Calculated properties

gaseous BMe2(dmp)⁺, doublet, cation of: (3-dimethylaminopropyl)dimethylborane by ωB97X-D3(BJ) => distance from the B centre to the nearest ligand C atom 1.574 Å, longest B–C distance from the central atom to a ligand 2.206 Å, boron–nitrogen distance 1.605 Å, smallest C–B–C bond angle 100 deg, maximum bond angle θ(C-B-C) 121 deg, smallest C–B–N bond angle 93 deg